Calculated properties

Th6Mn23-type Zr6Fe23 in Fm-3m; DFT-r2SCAN; modulus of rigidity: 65 GPa; E-modulus: 170 GPa
HeSr₃Al₂O₆ in No. 139; DFT-HSE06; calculated lowest direct bandgap: 6.05 eV; calculated band gap with SOC: 5.16 eV
In₈Ru(PF₆)₇F₆ in No. 2; DFT-r2SCAN; formation energy from the elements: -2.55 eV per atom
alpha-B2O3 in P3121; PBE0; calculated lowest direct bandgap: 9.43 eV; density ρ: 2.43 g/cm^3; energy relative to the most stable decomposition products: 10 meV atom⁻¹; vs lab value: density = 2.56 g/cm³ (B2O3-I (hexagonal))